First-principles data

the short-circuited TiN(111)/wz-Al₀.₆₇Sc₀.₃₃N(0001)/TiN(111) heterostructure with each electrode terminated by its Ti plane (8 cation planes thick, ordered alloy with zigzag chains of the rarer cation, rock-salt TiN strained to fit the film, abrupt single-domain model, with Al in place of all the outermost cations at its top interface) was studied in PBEsol on r2SCAN+rVV10 geometries (remark: not checked against measurements; the electrode is strained by up to 5.6%; such voltages were far off in lab checks, mostly with the wrong sign), where its built-in voltage (top electron barrier minus bottom, at zero displacement field) equals -0.02 V.